DFT results

r²SCAN+D3(BJ)-ATM predicts that FrTl2NbSe4 (I-42m) has a direction-averaged optical dielectric constant of 5.800, a mean long-wavelength refractive index of 2.408 and an optical anisotropy Δn (ne − no) of -0.383.
DFT (r2SCAN) predicts that cubic perovskite MgTlF3 has a direction-averaged optical dielectric constant of 3.060, a mean long-wavelength refractive index of 1.749 and an optical anisotropy Δn (ne − no) of 0.000.
DFT-PBEsol predicts that Ba2Ca4Se5S (C2) has a direction-averaged optical dielectric constant of 5.673 and a mean long-wavelength refractive index of 2.382.
PBEsol+D3(BJ) gives KLiO (Cmce) a direction-averaged optical dielectric constant of 3.095 and a mean long-wavelength refractive index of 1.759.